Simulation summary

Within hybrid DFT (HSE06), rhombohedral Zn$_2$KBO$_3$Cl$_2$ (R32) is found to have a calculated min. direct gap of 5.929 eV.

Ca2RuIrGaSi (Pmm2) was studied in PET-MAD-S 1.6 (machine-learned potential), where its volume equals 21.0 Å^3/atom.

MgHgTe2 (P-4m2) was studied in PBEsol+D3 (remark: doubtful: it includes the strain energy of another functional's geometry), where its E$_{mix}$ (ref. HgTe and MgTe, both F-43m) equals 14.60 meV/atom.

Within MACE-MPA-0 (machine-learned potential), 3C-silicon carbide (F-43m) (+1% isotropic strain within the (111) plane) is found to have a lowest ω$_{opt}$(Γ) (< 0 if imaginary) of 727.1 1/cm.

Within hybrid DFT (HSE06), C54 TiSi2 (Fddd) (-3.6% biaxial strain in the (001) plane) is found to have a calculated band gap of 0.00 eV. As measured, unstrained TiSi2 (face-centred orthorhombic, Fddd) has a band gap of 0 eV (a metal, no gap).

Within DFT (r2SCAN), monoclinic CaV$_2$O$_6$ (calcium metavanadate) (C2/m) (uniaxial strain ε = -1% along [001]) is found to have a calculated band gap of 3.19 eV.

cubic RhZrAs (F-43m) was studied in PET-OMAD-S+D3(BJ) (machine-learned potential), where its bulk modulus K equals 181 GPa.

rhombohedral GaInTe$_2$ (R-3m) was studied in DFT-PBEsol, where its phonon contribution to the basal-plane electrical resistivity at room temperature equals 18.27 μΩ cm, its e-ph resistivity at room temperature (I ∥ c) equals 19.03 μΩ cm, its electron-phonon coupling constant λ equals 0.625 and its conduction-electron mean free path at room temperature equals 6.632 nm.